InLiO [P4/mmm, no. 123], under 10 GPa; PBEsol; lowest optical phonon at the zone centre (negative if imaginary) 75.67 cm⁻¹
Mg2LaTe3F [P-6m2, no. 187], ε_biax = +1.6% in the (0001) plane; PBEsol; lowest optical phonon at the zone centre (negative if imaginary) 63.24 cm⁻¹; mean electronic relative permittivity 8.656
Al3As2P [P3m1, no. 156]; PET-MAD-S 1.6 (machine-learned potential); lowest optical phonon at the zone centre (negative if imaginary) 68.93 cm⁻¹
HfTa3O8 [P4/mmm, no. 123]; SevenNet-0 (machine-learned potential); lowest optical phonon at the zone centre (negative if imaginary) -138.0 cm⁻¹
rhombohedral Sb, uniaxial strain ε = -1.5% along [1-100]; PBE; lowest optical phonon at the zone centre (negative if imaginary) 100.5 cm⁻¹
LuAgS2 [I41/amd, no. 141], ε_biax = -0.8% in the (100) plane; PBEsol; lowest optical phonon at the zone centre (negative if imaginary) -43.14 cm⁻¹
ordered Hf0.5Ti0.5O2 [I-4m2, no. 119], +2% [001] uniaxial strain, lateral dimensions fixed; PET-OMAD-S (machine-learned potential); lowest optical phonon at the zone centre (negative if imaginary) -97.27 cm⁻¹
HP3-SiS2; LDA; lowest optical phonon at the zone centre (negative if imaginary) 119.4 cm⁻¹; mean electronic relative permittivity 5.766; long-wavelength refractive index (mean over directions) 2.401; birefringence (extraordinary less ordinary index) 0.031
InAlCO [P63mc, no. 186]; r2SCAN; lowest optical phonon at the zone centre (negative if imaginary) 80.28 cm⁻¹
Pd4Au3Ag2Cd3 [P-3m1, no. 164]; PET-OMat-S (machine-learned potential); lowest optical phonon at the zone centre (negative if imaginary) 35.79 cm⁻¹
ScInN2 [P4/mmm], +1.2% uniaxial strain along [110]; PBEsol; lowest optical phonon at the zone centre (negative if imaginary) 140.3 cm⁻¹
InGaPAs [Pmm2], +0.75% biaxial strain in the (001) plane; MACE-MPA-0+D3(BJ) (machine-learned potential); lowest optical phonon at the zone centre (negative if imaginary) 69.59 cm⁻¹
SiGe [Pmm2], +2.4% biaxial strain in the (001) plane, other dimensions held; GFN1-xTB (tight binding); lowest optical phonon at the zone centre (negative if imaginary) 80.79 cm⁻¹
In2GaP3 [I-4m2]; LDA; lowest optical phonon at the zone centre (negative if imaginary) 62.92 cm⁻¹
GaAlPAs [R3m, no. 160]; PBEsol; lowest optical phonon at the zone centre (negative if imaginary) 80.26 cm⁻¹
wurtzite InP, uniaxial strain ε = -1.6% along [1-100]; SevenNet-l3i5 (machine-learned potential); lowest optical phonon at the zone centre (negative if imaginary) 68.88 cm⁻¹
Eu2STe [P4/mmm]; CHGNet 0.3.0 (machine-learned potential); lowest optical phonon at the zone centre (negative if imaginary) 31.62 cm⁻¹
Pb2ZrTiO6 [P4/mmm, no. 123]; SevenNet-0 (machine-learned potential); lowest optical phonon at the zone centre (negative if imaginary) -223.9 cm⁻¹
Pb4MgSnTe6 [P-3m1, no. 164]; PBE; lowest optical phonon at the zone centre (negative if imaginary) 25.52 cm⁻¹
ZrS [P63/mmc]; PBEsol; lowest optical phonon at the zone centre (negative if imaginary) 179.3 cm⁻¹
ordered Hg0.5Mg0.5Se [P3m1, no. 156]; PBE; lowest optical phonon at the zone centre (negative if imaginary) 28.28 cm⁻¹
hcp Ir [P63/mmc, no. 194], (0001) plane strained biaxially by +2%, remaining dimensions unchanged; GFN1-xTB (tight binding); lowest optical phonon at the zone centre (negative if imaginary) 59.41 cm⁻¹
MgLu4Pd2Zn [R-3m, no. 166]; MACE-MPA-0 (machine-learned potential); lowest optical phonon at the zone centre (negative if imaginary) 46.24 cm⁻¹
In2PSb [R3m]; PBE; lowest optical phonon at the zone centre (negative if imaginary) 40.85 cm⁻¹
hexagonal diamond Si, uniaxial strain ε = -0.5% along [1-100]; SCC-DFTB (tight binding); lowest optical phonon at the zone centre (negative if imaginary) 125.2 cm⁻¹
Co2PtNi [R3m, no. 160]; MACE-MPA-0 (machine-learned potential); lowest optical phonon at the zone centre (negative if imaginary) 72.51 cm⁻¹
Ga5P4As [R3m]; GFN1-xTB (tight binding); lowest optical phonon at the zone centre (negative if imaginary) 44.82 cm⁻¹
CoIrSi4 [P4/mmm, no. 123]; MACE-MPA-0 (machine-learned potential); lowest optical phonon at the zone centre (negative if imaginary) 124.8 cm⁻¹
In2GaAlSb4 [P3m1, no. 156], ε_biax = -1.2% in the (0001) plane; PBEsol; lowest optical phonon at the zone centre (negative if imaginary) 25.22 cm⁻¹
ordered TiGa0.5Al0.5 [Cmmm, no. 65], uniaxial strain ε = +1.5% along [010]; PET-OMat-S (machine-learned potential); lowest optical phonon at the zone centre (negative if imaginary) 123.3 cm⁻¹
LaRu2Ge2 [I4/mmm, no. 139], ε_biax = -2% in the (110) plane; PBEsol; lowest optical phonon at the zone centre (negative if imaginary) 110.0 cm⁻¹
Sc2InAl3N6 [Amm2]; PET-MAD-S 1.6 (machine-learned potential); lowest optical phonon at the zone centre (negative if imaginary) 37.89 cm⁻¹